{"compound": "ordered Cs0.5Rb0.5O3Cl", "space_group": "No. 160", "method": "PBE", "average volume per atom [Å³/atom]": 21.0}
{"compound": "(010)-oriented δ-CsPbI3 surface", "system": "film thickness 9.5 Å", "method": "PET-MAD-S 1.6 (machine-learned potential)", "specific surface energy [J/m2]": 0.17}
{"compound": "CsPbI2Br perovskite", "space_group": "No. 123", "method": "r2SCAN", "mass per unit volume [g cm⁻³]": 4.659, "mean nearest-neighbor separation [Å]": 3.328, "a-axis lattice constant [Å]": 6.365, "lattice parameter c [Å]": 5.928, "mean Br–neighbor distance (2 nearest neighbors) [Å]": 2.964, "mean I–neighbor distance (2 nearest neighbors) [Å]": 3.183}
{"compound": "SnGe7", "space_group": "Pmm2", "system": "Ga substituting for Sn, 1 in 4", "method": "PBE", "average DOS within approximately ±0.4 eV of the Fermi level [states/eV per atom]": 0.114}
{"compound": "GeSiN2O", "space_group": "No. 8", "method": "PBE", "theoretical band gap [eV]": 3.41}
{"compound": "Cs2NaAgF6", "space_group": "I4/mmm", "method": "PET-MAD-S 1.6 (machine-learned potential)", "Hill-averaged shear modulus GH [GPa]": 20.18, "VRH Young's modulus [GPa]": 50.88, "ω_max(Γ) of the simulation cell [cm^-1]": 527.1, "VRH Poisson's ratio": 0.260, "longitudinal acoustic velocity (polycrystalline average) [km/s]": 3.607, "transverse acoustic velocity vT in polycrystalline form [km/s]": 2.053}
{"compound": "LuAlO3", "space_group": "R3c", "method": "PBE", "conduction-band effective mass [m₀]": 0.37}
{"compound": "simple cubic Ge", "space_group": "Pm-3m", "system": "neutral B interstitial, 32-atom cell", "method": "r2SCAN", "average DOS within approximately ±0.4 eV of the Fermi level [states/eV per atom]": 0.418}
{"compound": "(110)-oriented beta-SiC surface", "system": "hydrogen-terminated film, 6.2 Å thick", "method": "PBE", "EA [eV]": 2.72}
{"compound": "In3PAs2", "space_group": "C2221", "system": "(110) surface, 5.7 Å film", "method": "PBEsol", "EA [eV]": 3.56}
{"compound": "(010)-oriented HfSnO4 surface", "space_group": "No. 65", "system": "film thickness 6.8 Å", "method": "LDA", "remark": "doubtful: it includes the strain energy of another functional's geometry", "specific surface energy [J/m2]": 1.27}
{"compound": "ordered AlP0.2As0.8", "space_group": "No. 160", "system": "substitutional S impurity at the P site, 1 of 4 replaced", "method": "PBE", "a-axis lattice constant [Å]": 4.031, "lattice parameter c [Å]": 48.97, "⟨d⟩ from the doped site to its 4 NNs [Å]": 2.485, "ΔV_atom/V_atom [%]": -0.130}
{"compound": "(11-20)-oriented SnCd2Se2Te surface", "space_group": "No. 156", "system": "film thickness 6.3 Å", "method": "PBEsol", "average DOS within approximately ±0.2 eV of the Fermi level [states/eV per atom]": 0.301}
{"compound": "CaZn4Pd", "space_group": "No. 65", "method": "PET-OMat-S (machine-learned potential)", "Hill-averaged shear modulus GH [GPa]": 34.14, "VRH Young's modulus [GPa]": 88.38, "ω_max(Γ) of the simulation cell [cm^-1]": 222.2, "formation energy referenced to the P6/mmm phases of CaPd5 and CaZn5 [meV atom⁻¹]": -164.4, "VRH Poisson's ratio": 0.295, "longitudinal acoustic velocity (polycrystalline average) [km/s]": 4.301}
{"compound": "NbV", "space_group": "Cmmm", "system": "(010) surface, 9.3 Å film", "method": "PBEsol", "average DOS within approximately ±0.2 eV of the Fermi level [states/eV per atom]": 1.508}
{"compound": "ordered Hf0.5Ti0.5SSe", "system": "2D form", "method": "PBE", "remark": "doubtful", "work function [eV]": 5.52}